Computed values

Task: estimate the r2SCAN+rVV10 result for Li6Al5H5 (#166).
Answer: E_f -0.29 eV per atom

Q: What does r2SCAN+rVV10 give for YTe5 (#129)?
A: The E_f is -0.66 eV per atom.

Experimentally, GeSe (Pnma) has a formation enthalpy of -50.3 kJ/mol (298.15 K).
Q: What does r2SCAN+rVV10 give for GeSe (Cmcm)?
A: The E_f is -0.16 eV per atom.

Q: What does r²SCAN give for YFeSi2 (#11) (nonmagnetic calculation)?
A: The E_f is -0.62 eV per atom.

Q: What does GGA-PBE give for TaZnAl (#74)?
A: The E_f is -0.25 eV per atom.

Task: estimate the HSE06+D3 result for SiSbH (#36).
Answer: E_f 0.12 eV per atom

Task: estimate the r2SCAN+rVV10 result for NaAlSeS (#33).
Answer: E_f -1.30 eV per atom

Task: estimate the HSE result for CsSbO(OH)2 (#11).
Answer: E_f -1.30 eV per atom

Q: What does r²SCAN give for CsKCO3 (#194)?
A: The E_f is -1.90 eV per atom.

Q: What does r²SCAN give for ScGaF6 (R-3)?
A: The E_f is -3.59 eV per atom.

Q: What does r2SCAN+rVV10 give for ScZrTe4I (#25)?
A: The E_f is -1.03 eV per atom.

Q: What does r²SCAN give for Pd3TlBiS2 (#166)?
A: The E_f is -0.41 eV per atom.